Calculated properties

[r2SCAN] V6W3Mo (space group P21/m): (ρλ)_max (worst transport axis) = 10.3 ×10⁻¹⁶ Ω m², spin polarisation of the current = 25 %
[r2SCAN] Ba8AgAu2 (space group C2/m): (ρλ)_max (worst transport axis) = 80.3 ×10⁻¹⁶ Ω m², spin polarisation of the current = 5 %
[r2SCAN] Nb5Mo4Pd (space group P4/mmm): (ρλ)_max (worst transport axis) = 14.7 ×10⁻¹⁶ Ω m²
[r2SCAN] Zr2Ti4C3Sb3 (space group C2/c): (ρλ)_max (worst transport axis) = 28.9 ×10⁻¹⁶ Ω m²
[r2SCAN] YCu2S3 (space group C2/m): (ρλ)_max (worst transport axis) = 43.8 ×10⁻¹⁶ Ω m²
[r2SCAN] Pd2HfIn (space group P4/mmm): (ρλ)_max (worst transport axis) = 23.3 ×10⁻¹⁶ Ω m²
[r2SCAN] NiIr (space group C2/m): (ρλ)_max (worst transport axis) = 11.8 ×10⁻¹⁶ Ω m²
[r2SCAN] Sr3AgAl3Ge2 (space group P-62m): (ρλ)_max (worst transport axis) = 46.4 ×10⁻¹⁶ Ω m²